4H-SiC in P63mc, phosphorus–hydrogen defect pair (P_Si–H_i), 4H polytype, charge +1, spin 1/2, on the hexagonal site of Si, about C3v symmetry, nucleus: C with 4 Si at 1.86 to 1.89 Å, 4.36 Å from the atom with the most spin, mean of 3 alike by r2SCAN on HSE06 geometries (remark: this charge is never the stable one; in a test radical the isotropic part was over 25% off the all-electron value) → isotropic ¹³C hyperfine coupling a 17.6 MHz, axial ¹³C hyperfine coupling b (A∥ = a + 2b) 2.22 MHz